First-principles data

FeCo8Se6S2 (I4/mmm) by PET-OMat-S (machine-learned potential) (remark: doubtful: the cell and its end members may not have kept one structure) → energy of mixing from FeCo8S8 and FeCo8Se8 in the Fm-3m structure 4.719 meV/atom